First-principles data

- ordered In0.5Ga0.5Te0.5Se0.25S0.25, atomically thin sheet: DFT (PBE) E_f -0.44 eV per atom
- Ga5AlN6 in P31m: MACE-MPA-0 (machine-learned potential) E_f -0.69 eV per atom
- Mg3Cd3TeS5 in P31m: DFT (LDA) (remark: doubtful: it includes the strain energy of another functional's geometry) E_f -1.01 eV per atom
- InGaO3 in R3c: DFT (PBE) (remark: doubtful: it includes the strain energy of another functional's geometry) E_f -1.64 eV per atom